DFT results

* ReTiS4 (space group P-6m2, no. 187): PBE+D3(BJ) ρ_calc 5.690 g cm⁻³, ⟨d_NN⟩ 2.404 angstrom, lattice parameter a 3.256 angstrom, cell parameter along the c axis 11.52 angstrom, Ti-site bond length averaged over the 6 nearest neighbours 2.413 angstrom
* AlCl3 (space group C2/m, no. 12), (001)-plane biaxial strain: +1%: PBEsol+D3 theoretical smallest direct gap 5.058 eV
* ordered SnZr0.5Ti0.5O3 (space group Fm-3m, no. 225): PBEsol theoretical smallest direct gap 1.705 eV
* ordered HfS0.75Se0.75Te0.5 (space group Pm, no. 6): PBE+D3(BJ) Hf-site bond length averaged over the 6 nearest neighbours 2.670 angstrom
* NaFeS2 (space group P41212): PBEsol (remark: doubtful: the gap is so narrow that the bands may be crossed or inverted) theoretical band gap E_g 0.1 eV
* VTaS5 (space group Pm, no. 6), under an applied pressure of 5 GPa: LDA longest center-to-vertex distance in the S coordination polyhedron 2.367 angstrom, change in cell volume -10.21 %
* MnAgF4 (space group Pbcn, no. 60): r²SCAN maximum site-projected spin moment 3.820 μ_B
* zinc-blende GaSb (space group F-43m), +0.75% uniaxial strain along [110]: PBE ρ_calc 5.278 g cm⁻³, ⟨d_NN⟩ 2.692 angstrom, shortest Ga nearest-neighbour distance 2.692 angstrom, longest center-to-vertex distance in the Ga coordination polyhedron 2.698 angstrom, avg. transverse strain ε_T -0.178 % [experiment: unstrained GaSb (F-43m): density 5.61 g/cm³ (300 K)]
* Al2LuLaO6 (space group I-42m, no. 121): PBE lattice parameter a 5.288 angstrom, cell parameter along the c axis 7.544 angstrom, ρ_calc 7.303 g cm⁻³, ⟨d_NN⟩ 1.999 angstrom
* ZrTi3O8 (space group Cm), +2.4% biaxial strain in the (100) plane, other dimensions held: r2SCAN+D3(BJ)-ATM (remark: doubtful) m_e* 2.50 m0
* PbGe4 (space group I-4m2, no. 119): optB88-vdW mean atomic volume 28 Å3/atom
* ordered Na0.6Li0.4Cl (space group C2/m, no. 12): AM05 m_e* 0.41 m0
* Sn2CuAu (space group P-3m1, no. 164), ε_[0001] = +1.5%, uniaxial: LDA theoretical band gap E_g 0.0 eV
* NaY2FeO6 (space group R-3): PBEsol enthalpy of formation -2.5 eV per atom
* Ca4PTaS8 (space group C2/m, no. 12): SevenNet-l3i5 (machine-learned potential) VRH shear modulus G 24.18 GPa, E_VRH 62.93 GPa
* PtTiS2Se2 (space group P2/m, no. 10): rev-vdW-DF2 B_0 38 GPa
* ordered ScIn0.5Ga0.5O3 (space group Cm, no. 8): r²SCAN (remark: doubtful: it includes the strain energy of another functional's geometry) enthalpy of formation -2.8 eV per atom
* Ni3Si (space group Pm-3m), +1.2% biaxial strain in the (111) plane: GFN1-xTB (tight binding) (remark: without LO-TO splitting) ω_max(Γ) 157 1/cm
* Ga3AlPSb3 (space group Cm): PBE mean atomic volume 28 Å3/atom
* rock-salt ZrC (space group Fm-3m): PBE ρ_calc 6.574 g cm⁻³, ⟨d_NN⟩ 2.354 angstrom, lattice parameter a 4.707 angstrom, Zr-site bond length averaged over the 6 nearest neighbours 2.354 angstrom [experiment: density 6.7 g/cm³ (ceramic, bulk density), a = 4.698 Å (face-centred cubic)]
* rhombohedral Al4C3: PET-OMAD-S (machine-learned potential) enthalpy of formation -0.1 eV per atom [experiment: formation enthalpy -209 kJ/mol (298 K)]
* AgCu2Sn (space group Pmm2), -2.25% uniaxial strain along [001]: LDA density of states within about 0.2 eV of the Fermi energy 0.267 states/eV per atom, strain energy per atom 1.507 meV atom⁻¹, uniaxial stress (tension positive) -1.536 GPa
* ordered In0.5Ga0.5Se, nanosheet, uniaxially strained by +3.2% along a shortest lattice vector, transverse dimensions unchanged: HSE03 theoretical smallest direct gap 1.807 eV
* ordered Hg0.5Mg0.5S (space group P63mc, no. 186): GW (G₀W₀@PBE) theoretical smallest direct gap 1.429 eV
* ordered IrSi0.25Ge0.75 (space group Cm, no. 8): PBEsol density of states within about 0.2 eV of the Fermi energy 0.283 states/eV per atom
* In2NSb (space group P3m1): PBEsol (remark: doubtful) density of states within about 0.4 eV of the Fermi energy 0.354 states/eV per atom
* In2TeS (space group P21/m): PBEsol m_e* 0.24 m0
* Pt3SSe5 (space group P3m1): PBE density of states within about 0.2 eV of the Fermi energy 0.204 states/eV per atom
* Sn2In3 (space group Fmmm, no. 69), biaxially strained by +2.4% in the (001) plane, cell otherwise fixed: PBE theoretical band gap E_g 0.0 eV
* PtRb2C2 (space group P-3m1, no. 164): HSE06 theoretical smallest direct gap 1.785 eV
* ordered GaTe0.25Se0.75 (space group P3m1, no. 156): PBE+D3(BJ) enthalpy of formation -0.5 eV per atom
* TaWN2 (space group P-6m2), -1.5% biaxial strain in the (10-10) plane: PET-MAD-S 1.6 (machine-learned potential) mean atomic volume 10 Å3/atom